Simulation summary

Formula, Space group, System, Theory, Result
Ni3P-type GeTa3, -, -, DFT (r2SCAN), net magnetic moment 0.00 μB/atom
Ga4O8V, "C2/m, #12", -, r2SCAN+U, calculated least direct gap 1.54 eV
Al3GaSb4, "P-43m, #215", -, r2SCAN+rVV10, shear modulus 33 GPa; Young's modulus 82.3 GPa
AsMn2O6Sb, "Pnma, #62", -, hybrid DFT (HSE06), formation energy -1.61 eV/atom
Sb4As2Se3, P-3m1, -, optB86b-vdW, formation energy -0.14 eV/atom
Al3NZr5, "P6_3/mcm, #193", -, DFT (LDA), density 5.82 g/cm³; energy above competing phases 42 meV/atom; states at Fermi level 0.60 per eV per atom
Al2CaO4, "P2_1/m, #11", -, DFT (r2SCAN), bulk modulus 169 GPa
AlBeNa3O8Si2, "P2_12_12, #18", -, "diffusion Monte Carlo on cohesion (with LDA's fixed nodes, against r2SCAN)", correction by diffusion Monte Carlo to the cohesive energy 0.01 eV per atom
FeSiV2, "Ama2, #40", -, DFT (r2SCAN), net magnetic moment 0.00 μB/atom
Cd7Zr, "Fm-3m, #225", -, DFT (r2SCAN), density 8.42 g/cm³; energy above competing phases 52 meV/atom; cohesive energy 1.68 eV/atom; states at Fermi level 0.50 per eV per atom
Al7Co2Mn2, "C2/m, #12", -, "PBEsol+DMFT at 600 K with a fixed double counting, paramagnetic", paramagnet's gap by DMFT 0.0 eV; largest instantaneous local moment along one axis by DMFT 2.46 μB; paramagnet's largest lasting local moment along one axis by DMFT 1.69 μB
half-Heusler CoSbZr, -, "(110)-oriented surface, NSP calculation", DFT (r2SCAN), ionization energy 4.03 eV